Calculated properties

1. HfZrO4 (Pc), Mg on Hf's site next to W on Hf's site, polar orthorhombic phase, Hf and Zr in alternate (001) planes, charge +1, spin 1/2, about C1 symmetry, nucleus: W with 7 O at 1.77 to 2.27 Å, part of the defect, 3.77 Å from the atom with the most spin: PBEsol on HSE06 geometries (remark: transition-metal guests' couplings missed their lab check; the isotropic part lacks core polarization) axial ¹⁸³W hyperfine coupling b (A∥ = a + 2b) -0.10 MHz
2. monoclinic HfO2 (#14), W_Hf-Ca_Hf pair, charge -1, spin 1/2, about C1 symmetry, nucleus: W with 7 O at 1.90 to 2.22 Å, part of the defect and with the most spin: PBEsol on HSE06 geometries (remark: transition-metal guests' couplings missed their lab check; the orbital term is left out, and may be large; the isotropic part lacks core polarization) axial ¹⁸³W hyperfine coupling b (A∥ = a + 2b) 34.0 MHz
3. GaInO4Zn (#10), V_Ga-W_In pair, Ga and Zn ordered in rows, charge -1, spin 1/2, on the In site with 6 O at a mean 2.19 Å, about C1 symmetry, nucleus: W with 6 O at 1.80 to 2.10 Å, part of the defect and with the most spin: r2SCAN on HSE06 geometries (remark: transition-metal guests' couplings missed their lab check; sensitive to the k-mesh; the orbital term is left out, and may be large; the isotropic part lacks core polarization; in a test radical the isotropic part was over 25% off the all-electron value) axial ¹⁸³W hyperfine coupling b (A∥ = a + 2b) -29.2 MHz